DFT results

Crystal & Space group & System & Functional & Result \\
\hline
HfMo2ReS8 & P3m1 & on the lattice of TiMo2ReS8 & DFT (LDA) & calculated band gap 0.00 eV \\
monoclinic HfGe$_2$Si$_3$N$_8$ & Cm, No. 8 & +2.4% uniaxial deformation along [001], cell otherwise fixed & PET-OMat-S (machine-learned potential) & energy relative to the unstrained cell 7.173 meV/atom; uniaxial stress, positive in tension 9.161 GPa \\
Na2CrO2 & Immm & - & DFT (PBEsol) & energy of formation -1.48 eV per atom \\
tetragonal W$_2$SiN & P4/mmm, No. 123 & - & PET-OMat-S (machine-learned potential) & energy of formation 0.79 eV per atom \\